Calculated properties

MoN2Ru in P3m1, under 10 GPa; optB88-vdW; calculated VBM–CBM gap 0.00 eV
S2W in P4_2/mnm, same cell size and shape as SnS2; LDA; calculated VBM–CBM gap 0.00 eV; vs experimental value: unstrained S2W (2H, P63/mmc): band gap 1.3 eV (bulk)
Si7Sn in Pmm2, same cell size and shape as GeSi7; HSE06; calculated VBM–CBM gap 0.72 eV
O2PbSeZr in P4mm, +2% equibiaxial strain in (100); PBE; calculated VBM–CBM gap 2.06 eV
GeN8Si4Zr in Pm, -2.4% equibiaxial strain in (001); GFN1-xTB (tight binding); calculated VBM–CBM gap 1.78 eV
β-ClHfN, +0.8% equibiaxial strain in (0001); PBEsol0; calculated VBM–CBM gap 3.91 eV; vs experimental value: unstrained ClHfN (β, R-3m): band gap 3.5 eV (indirect, approximate)
Al3As4B in P-43m; GW (G₀W₀@PBEsol); calculated VBM–CBM gap 1.01 eV
Hf5N2Sc2Zr in Amm2, -2.25% biaxial strain in (100), no Poisson relaxation; PBE; calculated VBM–CBM gap 0.00 eV
MoN3Zr2 in P-3m1, -2.4% [0001] uniaxial strain; PBE; calculated VBM–CBM gap 0.00 eV
GaInSe2 in R3m, under 2 GPa; LAK; calculated VBM–CBM gap 1.29 eV
BaSrHfZrO6 in P42/mmc; HSE06@PBE; calculated VBM–CBM gap 5.27 eV
AsFe2IZr2 in R3m, under 10 GPa; PBEsol; calculated VBM–CBM gap 0.94 eV
Cl4MgZn in P-4m2, -1% [110] uniaxial strain; HSE06@PBE; calculated VBM–CBM gap 5.64 eV
ScAlN2 in P-6m2, on the lattice of GaAlN2; WC; calculated VBM–CBM gap 1.62 eV
Ge5SiSn2 in R3m; LDA; calculated VBM–CBM gap 0.00 eV
F4Ge in I4/mmm; LDA (remark: doubtful: it relaxed to a cell whose proportions differ from the given one's by over 8%); calculated VBM–CBM gap 3.65 eV